Calculated properties

Ge on Al's site next to Ti on Al's site in wurtzite AlN (P63mc) (in its lowest form at each charge) was studied in DD-r²SCAN (remark: not checked against measurements), where its relaxation volume (charge -1, Fermi level at the valence band top) equals 11.4 Å³, its relaxation volume (charge -1, Fermi level at the conduction band bottom) equals 4.4 Å³, its slope of the formation energy with tensile biaxial strain in the (001) plane (charge -1, Fermi level at the valence band top) equals -288 meV/%, its slope of the formation energy with tensile strain under uniaxial stress along [100] (charge -1, Fermi level at the valence band top, minimum over orientations) equals -107 meV/% and its slope of the formation energy with tensile strain under uniaxial stress along [100] (charge -1, Fermi level at the valence band top, maximum over orientations) equals -100 meV/%.

Within r²SCAN + T-matrix and Boltzmann transport, a substitutional Ca atom in C (Fd-3m) (electrically neutral) (remark: this method missed its lab check; rough, as its electronic state depends on the k-points; sensitive to a small gap between the defect's levels) is found to have a threshold defect concentration (lowering the lattice thermal conductivity at 300 K by 10%) of 1.1e+18 cm⁻³ and a threshold defect concentration (lowering the lattice thermal conductivity at 300 K by 50%) of 1.5e+19 cm⁻³.

Y-on-Hf substitutional defect near the amorphous HfO₂/amorphous InGaZn₄O₇ heterointerface (site in the amorphous HfO₂ film, 0.7 Å off interface 1, CN = 5 (O)) was studied in HSE06 (remark: one site in one model), where its net spin moment (charge state -1) equals 0.00 μB, its length of the Y atom's shortest bond, to O (charge state -1) equals 2.083 Å and its intrinsic atomic orbital (IAO) charge of the Y atom (charge state -1) equals 1.15 e.

Within r²SCAN, vanadium on the Y site in cubic Y₂O₃ (Ia-3) (on Y bonded to 6 O at 2.28 Å on average, magnetization 1 μB per cell at charge +3 and 0 μB per cell at charge +2) (remark: one charge would lose its carrier to a band; the host also self-traps holes; such energies were too low in their lab check) is found to have a vertical photoionization energy (hole release from charge +3) of 0.79 eV.

gaseous RuF(CO) (name: carbonylfluororuthenium) was studied in G0W0@ωB97X-D3(BJ)//ωB97X-D3(BJ) (remark: not checked against measurements), where its binding energy of occupied level 1 (counted from the highest, with levels of like energy grouped) equals 9.4 eV, its binding energy of occupied level 2 (counted from the highest, with levels of like energy grouped) equals 9.5 eV, its binding energy of occupied level 3 (counted from the highest, with levels of like energy grouped) equals 10.5 eV, its binding energy of occupied level 4 (counted from the highest, with levels of like energy grouped) equals 11.9 eV, its binding energy of occupied level 5 (counted from the highest, with levels of like energy grouped) equals 12.8 eV and its binding energy of occupied level 6 (counted from the highest, with levels of like energy grouped) equals 13.2 eV.

Within PBEsol on HSE06 geometries, La on Hf's site next to Si on Hf's site in HfZrO4 (Pc) (polar orthorhombic phase, Hf and Zr in alternate (001) planes, charge 0, spin 1/2, about C1 symmetry, nucleus: Zr with 7 O at 2.05 to 2.26 Å, 2.26 Å from the atom with the most spin) (remark: a lower, rearranged state exists; the isotropic part is numerically unsure by about 3 MHz; the isotropic part lacks core polarization) is found to have an isotropic ⁹¹Zr hyperfine coupling a of 8.29 MHz.

Within HSE06, the Ni interstitial in alpha-Al₂O₃ (R-3c) (charge +3, spin 1/2, about Ci symmetry, nucleus: O with 1 Ni at 1.85 Å and 4 Al at 1.91 to 2.17 Å, 1.85 Å from the atom with the most spin, mean of 2 alike) is found to have a net p spin on the atom (in its PAW sphere) of -0.005 electrons.

Within r²SCAN+rVV10//rev-vdW-DF2, the reaction Rh(C2H4)2(acac)* + O* → Rh(CH3C(O)CHC(CH2)O)(C2H4)2* + OH* on Rh(100) (acac: acetylacetonate) (remark: the same calculation in rev-vdW-DF2 missed its lab check) is found to have an activation barrier from the separately adsorbed reactants of 0.98 eV.